First-principles data

1. Zr$_{2}$SnSe$_{6}$ [P$\bar{3}$1m]: rev-vdW-DF2 formation energy -1.0 eV/atom